{"formula": "Na2Li2HfO4", "sg": "C2/m", "case": "neutral missing Na atom (v_Na), cell size N_atoms = 27", "xc": "r2SCAN", "net μ_spin per cell [Bohr magnetons]": 1, "maximum local spin moment [Bohr magnetons]": 0.290}
{"formula": "(110) In2NAs surface", "sg": "Pmc21", "case": "d_slab = 10.1 Å", "xc": "PBEsol", "electron affinity χ [eV]": 4.5}
{"formula": "Sc6Au5Ag", "sg": "Cmmm", "xc": "SevenNet-0 (machine-learned potential)", "atomic volume [Å^3/atom]": 20}
{"formula": "IrIn2O6", "sg": "Pnnm", "case": "(001) surface, 17.4 Å film", "xc": "r2SCAN+D3(BJ)", "E_surf [J/m2]": 1.7}
{"formula": "SiGeS2", "sg": "Cm", "xc": "r2SCAN+D3(BJ)-ATM", "remark": "doubtful: it includes the strain energy of another functional's geometry", "E_mix (ref. SiS and GeS, both Cmc21) [meV per atom]": 10.11}
{"formula": "(100) SrAu2SnS4 surface", "sg": "I222", "case": "d_slab = 9.7 Å", "xc": "PBEsol", "electron affinity χ [eV]": 4.2}
{"formula": "indium orthoniobate (InNbO4)", "sg": "C2/m", "case": "(110)-oriented surface, d_slab = 11.1 Å", "xc": "HSE06", "E_surf [J/m2]": 0.7}
{"formula": "(110) MnNiN2 surface", "sg": "I-42d", "case": "d_slab = 7.5 Å", "xc": "r2SCAN+rVV10", "E_surf [J/m2]": 1.8}
{"formula": "(001) La2IrRhB2N2 surface", "sg": "P-4m2", "case": "d_slab = 22.5 Å", "xc": "HSE06", "D(E) averaged from about 0.2 eV below to about 0.2 eV above E_F [states/eV per atom]": 0.170}
{"formula": "BaTiO3", "sg": "C2/m", "case": "(100) surface, 12.9 Å film", "xc": "r2SCAN+D3(BJ)-ATM", "E_surf [J/m2]": 0.5}
{"formula": "La6In2N", "sg": "Fm-3m", "xc": "LDA", "D(E) averaged from about 0.4 eV below to about 0.4 eV above E_F [states/eV per atom]": 0.975}
{"formula": "Sc5Al3", "sg": "P4/mmm", "xc": "PET-OMAD-S (machine-learned potential)", "isotropic shear modulus μ (Hill approximation) [GPa]": 35.22, "Young's modulus (Voigt–Reuss–Hill average) [GPa]": 89.12, "second-order elastic constant C11 [GPa]": 105.3, "second-order elastic constant C12 [GPa]": 22.64, "second-order elastic constant C13 [GPa]": 59.78, "second-order elastic constant C33 [GPa]": 76.03}
{"formula": "Pb2Sn4S3Se3", "sg": "P-3m1", "case": "substitutional Cl on the Se site (Cl_Se) (next to 6 Sn), 1/9 substitution", "xc": "r2SCAN", "calculated ε(lowest unoccupied) − ε(highest occupied) [eV]": 0.000}
{"formula": "TaW2Mo2", "sg": "R-3m", "case": "(10-11) surface, 11.2 Å film", "xc": "PBEsol", "D(E) averaged from about 0.2 eV below to about 0.2 eV above E_F [states/eV per atom]": 0.789}
{"formula": "Ti3CrTe8", "sg": "R-3m", "case": "neutral Cr on the Ti site (Cr_Ti), cell size N_atoms = 24", "xc": "r2SCAN+rVV10", "D(E) averaged from about 0.4 eV below to about 0.4 eV above E_F [states/eV per atom]": 0.355, "near-E_F spin polarization [%]": 20.19, "net μ_spin per cell [Bohr magnetons]": 8.056, "maximum local spin moment [Bohr magnetons]": 3.079}
{"formula": "PtBiS", "sg": "P213", "xc": "PET-MAD-S 1.6 (machine-learned potential)", "atomic volume [Å^3/atom]": 21}
{"formula": "(010) CaPtAl surface", "sg": "Pbcm", "case": "d_slab = 7.5 Å", "xc": "PBEsol", "E_surf [J/m2]": 1.4}
{"formula": "RhPt3", "sg": "Fmmm", "xc": "PBEsol", "atomic volume [Å^3/atom]": 15}
{"formula": "K4HClBr2", "sg": "P2/m", "case": "neutral Cu interstitial (Cu_i), 32-atom cell, chemical potentials of the pure elements", "xc": "PBEsol", "formation enthalpy [eV]": 2.3}
{"formula": "AuCu2Sn3", "sg": "P-3m1", "xc": "PBEsol", "lowest zone-center optical phonon frequency (negative if imaginary) [cm^-1]": 39.90}
{"formula": "Pt5AlSn", "sg": "P4/mmm", "case": "neutral H interstitial (H_i), 28-atom cell, chemical potentials of the pure elements", "xc": "AM05", "remark": "doubtful: it includes the strain energy of another functional's geometry", "formation enthalpy [eV]": -0.2}
{"formula": "(100) Ca2MgRh2 surface", "sg": "P4/mbm", "case": "d_slab = 6.9 Å", "xc": "PBEsol", "D(E) averaged from about 0.2 eV below to about 0.2 eV above E_F [states/eV per atom]": 0.534}
{"formula": "(001) Au5Ag2 surface", "sg": "C2/c", "case": "d_slab = 11.2 Å", "xc": "r2SCAN", "D(E) averaged from about 0.2 eV below to about 0.2 eV above E_F [states/eV per atom]": 0.270}
{"formula": "Hf2Nb3TiC6", "sg": "C2/m", "case": "(100) surface, 9.5 Å film", "xc": "r2SCAN+SOC", "calculated energy gap [eV]": 0.0}